Simulation summary

Compound & Case & Theory & Remark & Activation energy E_a (reference: reactants adsorbed separately) [eV] \\
\hline
the reaction HfCp2Cl2* + H* → HfCpCl2* + CpH* on Si-terminated HfSi(210) (axes b < c < a) & - & optB88-vdW//rev-vdW-DF2 & the same calculation in rev-vdW-DF2 missed its lab check; the path may rise further; a lower path, on which other bonds change too, may exist; only an estimate, as no saddle converged & 1.37 \\
reaction of adsorbed Mo(acac) with adsorbed O to give adsorbed Mo and adsorbed CH3C(O)2CHC(CH3)O on Mo(111) & acac: acetylacetonate & r2SCAN+rVV10//rev-vdW-DF2 & the same calculation in rev-vdW-DF2 missed its lab check; the saddle is only one stage's, and another may be higher; DFT didn't follow the whole path & 1.76 \\